DFT results

CoNiGeSi (P2<sub>1</sub>, No. 4) was studied in PBE, where its E<sub>f</sub> equals -0.3 eV/atom.
SnSi<sub>2</sub>CGe<sub>2</sub> (Imm2, No. 44) was studied in PBEsol, where its E<sub>f</sub> equals 0.4 eV/atom.
Within PBEsol, Pt<sub>2</sub>AgCu<sub>3</sub> (Amm2, No. 38) is found to have an E<sub>f</sub> of 0.0 eV/atom.
Within PBE+D3(BJ), a two-dimensional structure of ordered Hf<sub>0.75</sub>Ti<sub>0.25</sub>Se<sub>2</sub> (C2/m, No. 12) (thickness 1 layer) is found to have an E<sub>f</sub> of -1.2 eV/atom.
MgNi2Ga (Fm-3m) was studied in r²SCAN, where its E<sub>f</sub> equals -0.3 eV/atom.
Ni<sub>6</sub>Al<sub>7</sub>In<sub>2</sub> (R3, No. 146) was studied in PBE, where its E<sub>f</sub> equals -0.5 eV/atom.
Within PET-OMat-S (machine-learned potential), CsRbPbSnCl<sub>6</sub> (P2/m, No. 10) is found to have an E<sub>f</sub> of -1.6 eV/atom.
Within r²SCAN, BiSbAs<sub>2</sub>O<sub>10</sub> (P-1, No. 2) (remark: doubtful: it includes the strain energy of another functional's geometry) is found to have an E<sub>f</sub> of -1.2 eV/atom.
A two-dimensional structure of TiMoTe<sub>4</sub> (Pmn2<sub>1</sub>, No. 31) (thickness 1 layer) was studied in LDA (remark: doubtful: it includes the strain energy of another functional's geometry), where its E<sub>f</sub> equals -0.3 eV/atom.
In<sub>2</sub>AlGa<sub>5</sub>As<sub>8</sub> (Cm, No. 8) was studied in r²SCAN, where its E<sub>f</sub> equals -0.4 eV/atom.
Y<sub>3</sub>ThN<sub>4</sub> (Pm-3m, No. 221) was studied in PBEsol, where its E<sub>f</sub> equals -1.8 eV/atom.
Within PET-MAD-S 1.6 (machine-learned potential), In<sub>3</sub>Ga<sub>3</sub>Al<sub>2</sub>N<sub>8</sub> (Cm, No. 8) is found to have an E<sub>f</sub> of -0.6 eV/atom.
Within PBEsol, Co<sub>2</sub>SbAsSe<sub>2</sub> (P2<sub>1</sub>, No. 4) is found to have an E<sub>f</sub> of -0.4 eV/atom.
Within PBE, spinel zinc thiochromite (Fd-3m, No. 227) is found to have an E<sub>f</sub> of -0.8 eV/atom.
Within PBE, Ru<sub>4</sub>Al<sub>3</sub>Ge (Im-3m, No. 229) is found to have an E<sub>f</sub> of -0.6 eV/atom.
Within PBE, CsScBr<sub>3</sub> (Pm-3m, No. 221) is found to have an E<sub>f</sub> of -1.7 eV/atom.
Measurements on Al2Cu (I4/mcm) find a formation enthalpy of -40.2 kJ/mol (θ). θ-Al2Cu (I4/mcm) was studied in MACE-MPA-0 (machine-learned potential), where its E<sub>f</sub> equals -0.2 eV/atom.
Within r²SCAN, Mg<sub>2</sub>Cd<sub>2</sub>SeTe<sub>3</sub> (C2, No. 5) is found to have an E<sub>f</sub> of -0.9 eV/atom.
Cs<sub>4</sub>CdPb<sub>3</sub>Br<sub>12</sub> (Im-3m, No. 229) was studied in PBEsol, where its E<sub>f</sub> equals -1.4 eV/atom.
Within LDA, Ti<sub>3</sub>Co<sub>3</sub>GeSi<sub>2</sub> (P-62m, No. 189) (remark: doubtful: it includes the strain energy of another functional's geometry) is found to have an E<sub>f</sub> of -0.7 eV/atom.
Within PBE, niobium diarsenide (NbAs<sub>2</sub>) (C2/m, No. 12) (remark: doubtful: it includes the strain energy of another functional's geometry) is found to have an E<sub>f</sub> of -0.5 eV/atom.
Mg<sub>3</sub>ScAg<sub>4</sub> (Im-3m, No. 229) was studied in PET-MAD-S 1.6 (machine-learned potential), where its E<sub>f</sub> equals -0.2 eV/atom.
As measured, Na3Sb (P63/mmc) has a formation enthalpy of -197.6 kJ/mol. hexagonal sodium antimonide (P6<sub>3</sub>/mmc, No. 194) was studied in LDA (remark: doubtful: it includes the strain energy of another functional's geometry), where its E<sub>f</sub> equals -0.4 eV/atom.
Ba<sub>2</sub>ZnGe<sub>2</sub>O<sub>7</sub> (P-42<sub>1</sub>m, No. 113) was studied in LDA (remark: doubtful: it includes the strain energy of another functional's geometry), where its E<sub>f</sub> equals -2.4 eV/atom.